First-principles data

With r²SCAN, we obtain for HfTa4C2N2 (C2/m) a N–neighbour distance averaged over the 6 closest atoms of 2.230 Å and a C–neighbour distance averaged over the 6 closest atoms of 2.197 Å.

With r²SCAN, we obtain for Zr4C2NO (Cmmm) a N–neighbour distance averaged over the 6 closest atoms of 2.275 Å.

Calculations on Mg2HfTiP3N (C2/m) with r²SCAN yield a N–neighbour distance averaged over the 6 closest atoms of 2.611 Å and a P–neighbour distance averaged over the 6 closest atoms of 2.552 Å.

Calculations on In5CP2N2 (C2/m) with GGA-PBEsol yield a N–neighbour distance averaged over the 6 closest atoms of 2.437 Å and a P–neighbour distance averaged over the 6 closest atoms of 2.629 Å.